Computed values

1. zircon-type hafnium silicate, substitutional Pb on the Hf site: r²SCAN nearest-neighbour Pb–O distance, charge state 0 2.16 Å, displacement of Pb from the lattice site in charge state 0 0.00 Å, nearest-neighbour Pb–O distance, charge state -2 2.33 Å, displacement of Pb from the lattice site in charge state -2 0.00 Å